At the r2SCAN, against HSE06's band edges level, a Cu substitutional on Zn (Cu_Zn) in KZnP (P6_3/mmc) shows a defect acceptor level above the valence band edge of 0.58 eV and an energy separation between the deepest defect level and the nearest band edge of 0.58 eV. At the r2SCAN+rVV10, against HSE06's band edges level, a Be substitutional on Al (Be_Al) in AlTeI (Pnma) shows a defect acceptor level above the valence band edge of 0.84 eV, an energy separation between the deepest defect level and the nearest band edge of 0.84 eV, a defect emission peak energy of 1.73 eV and a classical capture barrier of 1.67 eV.